When the (10-10) surface of TlCrTe2 in P-3m1 (ending in Te over TlCr) is calculated with r²SCAN+rVV10, the shift of the outer Te atoms toward the vacuum, relative to the slab midplane is 0.04 Å.